compound; functional; remark; activation barrier from the separately adsorbed reactants [eV]
W(C2H5)Cl5* + H* → WCl5* + C2H6* on W(110); optB88-vdW//rev-vdW-DF2; "the same calculation in rev-vdW-DF2 missed its lab check; only an estimate, as no saddle converged"; 0.15